Simulation summary

compound & symmetry & system & method & result \\
\hline
SnC (tin carbide) & P6$_3$mc & substitutional vanadium impurity at the Sn site (site 2 of 2), under +0.8% of biaxial strain in the (0001) plane, 25% V & DFT-PBEsol & unit-cell edge length a 3.585 Å; c-axis lattice parameter 11.00 Å; average distance from the impurity site to the 4 nearest atoms 2.057 Å; ΔV$_{atom}$/V$_{atom}$ -5.151 % \\
Ge1 O4 V1 & Cmmm & - & DFT-PBEsol & unit-cell edge length a 6.323 Å; unit-cell edge length b 6.361 Å; c-axis lattice parameter 2.852 Å; calculated density 5.430 g/cc; average nearest-neighbor distance 1.895 Å; closest atom–atom distance 1.884 Å \\
Al3 B2 Ga1 N6 & P31m & substitutional Hg impurity at the B site, 25% Hg & DFT-PBEsol & unit-cell edge length a 5.256 Å; c-axis lattice parameter 4.882 Å; average distance from the impurity site to the 4 nearest atoms 2.209 Å; ΔV$_{atom}$/V$_{atom}$ 9.029 % \\
Co2 Ni1 Si6 & P$\bar{3}$m1 & substitutional As impurity at the Si site (next to 1 Co and 3 Ni), 16.7% As & DFT-r2SCAN & unit-cell edge length a 3.795 Å; c-axis lattice parameter 9.487 Å; average distance from the impurity site to the 4 nearest atoms 2.366 Å; ΔV$_{atom}$/V$_{atom}$ 4.347 % \\